First-principles data

With PBE+D3, we obtain for gallium-site tin in ordered In0.75Ga0.25Se (P3m1, No. 156) (sublattice concentration 1/4) (remark: doubtful: the moment doesn't fit the electron count, so bands are partly filled on this k-mesh) a net spin moment of the cell of 0.556 μB and a largest spin moment on one atom of 0.109 μB.
With revPBE, we obtain for nitrogen-site oxygen (next to 6 Al) in ordered Sc0.25Al0.75N (Pm-3m, No. 221) (with 25% oxygen) (remark: doubtful) a net spin moment of the cell of 0.000 μB and a largest spin moment on one atom of 0.000 μB.
With DFT-PBE, we obtain for tellurium-site bismuth in a sheet of Sb2Se2Te (sublattice concentration 1/7) (remark: doubtful) a net spin moment of the cell of 0.479 μB and a largest spin moment on one atom of 0.050 μB.
With DFT-PBEsol, we obtain for neutral antisite lutetium on the nickel sublattice in half-Heusler LuNiBi (F-43m, No. 216) (cell size N_atoms = 24) (remark: doubtful) a net spin moment of the cell of 0.313 μB and a largest spin moment on one atom of 0.017 μB.
Calculations on oxygen-site nitrogen (next to 1 Sb and 1 Ta) in K2TaSbO6 (P4/mmm, No. 123) (with 8.33% nitrogen) with DFT (r2SCAN) yield a net spin moment of the cell of 1 μB and a largest spin moment on one atom of 0.551 μB.
With DFT (r2SCAN), we obtain for a neutral antimony vacancy in rosiaite-type lead metaantimonate (cell size N_atoms = 27) (remark: doubtful) a net spin moment of the cell of 0.333 μB and a largest spin moment on one atom of 0.043 μB.
With PBEsol+D3, we obtain for phosphorus-site germanium in Al2NP (R3m, No. 160) (with 7.69% germanium) (remark: doubtful) a net spin moment of the cell of 0.436 μB and a largest spin moment on one atom of 0.099 μB.
Calculations on Bi substituting for Sn (site 2 of 2) in Sn2GeSiO8 (Cmm2) (1 in 4) with DFT-PBE (remark: doubtful) yield a net spin moment of the cell of 0.246 μB and a largest spin moment on one atom of 0.054 μB.
Calculations on titanium-site lead in TiAlO3 (R-3, No. 148) (sublattice concentration 1/8) with HSE03 yield a net spin moment of the cell of 6 μB and a largest spin moment on one atom of 0.650 μB.
With DFT-PBEsol, we obtain for chromium-site titanium in CdCr2Se4 (cadmium chromium selenide) (I41/amd, No. 141) (sublattice concentration 1/8) (remark: doubtful: the moment doesn't fit the electron count, so bands are partly filled on this k-mesh) a net spin moment of the cell of 21.89 μB and a largest spin moment on one atom of 3.005 μB.
Calculations on a neutral cadmium vacancy in CdCl2 (cadmium(II) chloride) (R-3m, No. 166) (cell size N_atoms = 48) with r2SCAN+D3(BJ)-ATM yield a net spin moment of the cell of 2 μB and a largest spin moment on one atom of 0.213 μB.
With rev-vdW-DF2, we obtain for a neutral silver vacancy in AgCrS2 (silver chromium disulfide) (R3m, No. 160) (cell size N_atoms = 28) a net spin moment of the cell of 20 μB and a largest spin moment on one atom of 2.817 μB.
Calculations on a neutral silicon vacancy in GeSi2N4 (I-42d, No. 122) (cell size N_atoms = 28) with DFT (r2SCAN) yield a net spin moment of the cell of 4 μB and a largest spin moment on one atom of 0.539 μB.
Calculations on a neutral silicon vacancy (site 1 of 2) in SiP2 (silicon diphosphide) (Pbam, No. 55) (cell size N_atoms = 48) with PBE+D3 (remark: doubtful: the moment doesn't fit the electron count, so bands are partly filled on this k-mesh) yield a net spin moment of the cell of 0.666 μB and a largest spin moment on one atom of 0.174 μB.
With DFT (r2SCAN), we obtain for aluminum-site lead in AlP (aluminium phosphide) (I-4m2, No. 119) (biaxial ε_∥ = -0.8% on (001), 6.25% Pb) a net spin moment of the cell of 0.942 μB and a largest spin moment on one atom of 0.085 μB.
Calculations on Pb substituting for Ag in delafossite LuAgO2 (R-3m) (1 in 7) with DFT-PBEsol yield a net spin moment of the cell of 0.999 μB and a largest spin moment on one atom of 0.194 μB.
With PBE+D3(BJ), we obtain for a substitutional nitrogen atom in a sheet of C (carbon) (sublattice concentration 1/32) (remark: doubtful: the moment doesn't fit the electron count, so bands are partly filled on this k-mesh) a net spin moment of the cell of 0.536 μB and a largest spin moment on one atom of 0.036 μB.
Calculations on oxygen-site fluorine (site 2 of 3) in Ta2O5 (tantala) (Pmmn, No. 59) (with 5% fluorine) with DFT-PBE (remark: doubtful) yield a net spin moment of the cell of 0.203 μB and a largest spin moment on one atom of 0.030 μB.
Calculations on tungsten-site antimony (site 1 of 4) in ordered WS1.5Se0.5 (Pmm2, No. 25) (with 12.5% antimony) with PBE+D3(BJ) (remark: doubtful) yield a net spin moment of the cell of 0.184 μB and a largest spin moment on one atom of 0.036 μB.
With DFT-PBEsol, we obtain for a neutral fluorine vacancy in LiF (lithium fluoride) (cell size N_atoms = 54) a net spin moment of the cell of 1 μB and a largest spin moment on one atom of 0.017 μB.
With TPSS, we obtain for selenium-site nitrogen in ZrSnS3Se (P3m1, No. 156) (sublattice concentration 1/4) a net spin moment of the cell of 1 μB and a largest spin moment on one atom of 0.562 μB.
Calculations on selenium-site iodine (site 3 of 3) in ordered WS0.5Se1.5 (P-6m2, No. 187) (sublattice concentration 1/18) with r2SCAN+D3(BJ) (remark: doubtful: the moment doesn't fit the electron count, so bands are partly filled on this k-mesh) yield a net spin moment of the cell of 0.625 μB and a largest spin moment on one atom of 0.099 μB.
Calculations on oxygen-site nitrogen (site 6 of 6) in HfWO5 (Pmm2, No. 25) (with 10% nitrogen) with DFT (r2SCAN) yield a net spin moment of the cell of 1.037 μB and a largest spin moment on one atom of 0.654 μB.
With MS2, we obtain for Bi substituting for Ge (site 5 of 5) in SiGe5N8 (Pm) (1 in 10) (remark: doubtful: the moment doesn't fit the electron count, so bands are partly filled on this k-mesh) a net spin moment of the cell of 0.572 μB and a largest spin moment on one atom of 0.113 μB.